Calculated properties

When AlMe2Cl adsorbed on α-cristobalite SiO2(101) with 4.9 Cl per nm² (molecularly adsorbed at 0.61 per nm²) is calculated with ωB97M-V//r2SCAN+rVV10 (remark: not checked against measurements; counts from the monomer, though the vapour can be largely dimers; at best metastable, as a reacted form is lower in r2SCAN+rVV10), the adsorption energy (negative if bound) is -0.54 eV.

When ClF<sub>3</sub> on the hydroxylated (0001) face of alpha-phase Al<sub>2</sub>O<sub>3</sub> bearing 15.3 bridging OH nm⁻² (molecularly adsorbed at 0.73 per nm²) is calculated with rev-vdW-DF2//r2SCAN+rVV10 (remark: not checked against measurements), the adsorption energy (negative if bound) is -1.24 eV.

We ran ωB97M-V//r2SCAN+rVV10 on Ti(OMe)4 adsorbed on Si(100)-(2×1), with one Cl on each dimer atom (molecularly adsorbed at 0.85 per nm²) (remark: not checked against measurements; counts from the monomer, though the vapour can be largely dimers; at best metastable, as a reacted form is lower in r2SCAN+rVV10) and found that its adsorption energy (negative if bound) is -0.55 eV.